PBEsol run on Re located at the Σ7 (321)[-111] symmetrical tilt grain boundary in body-centred cubic Mo, one impurity atom per 0.93 nm² (remark: the same calculation in r2SCAN missed its lab check) finished: segregation energy at the most stable site, relative to a substitutional site in bulk Mo (negative = favorable segregation) = -0.34 eV